Li3Eu2NbN4 in C2/c | DFT (r2SCAN) | field gradient Vzz (Eu): 22.6 ×10²¹ V/m² | field gradient's asymmetry (Eu): 0.53 | quadrupole coupling size (Eu): 494 MHz | highest NQR line (Eu): 141 MHz | field gradient Vzz (Nb): 5.27 ×10²¹ V/m² | field gradient's asymmetry (Nb): 0.14
LaMg3Al2 in Immm | DFT (r2SCAN) | interband ε2 (0.5 eV): 40 | interband ε2 (0.75 eV): 43 | interband ε2 (1 eV): 40 | interband ε2 (1.25 eV): 38 | interband ε2 (1.5 eV): 38 | interband ε2 (2 eV): 33
Cr5Al in Cmmm, no. 65 | DFT (r2SCAN) | volume: 13.3 Å³/atom
Ca5Pd2Sb in I4/mcm | DFT (r2SCAN) | quadrupole coupling size (Sb): 36.3 MHz | highest NQR line (Sb): 10.9 MHz